Computed values

| Compound | Space group | Case | Theory | Remark | Lowest optical phonon at the zone centre (negative if imaginary) [cm⁻¹] |
|---|---|---|---|---|---|
| Mg3SnS4 | P4/mmm | +1.8% shear strain between [100] and [001] | HSE06 | - | 68.12 |
| FeCoNi₂ | P4/mmm, #123 | +2% biaxial strain in the (001) plane, other dimensions held | MEAM (force field) | - | 181.6 |
| MgYNO | P4/mmm, #123 | - | GGA-PBEsol | doubtful: two programs disagree under PBEsol | -58.54 |
| GaSiO₃ | P-31m, #162 | - | GGA-PBEsol | - | 128.7 |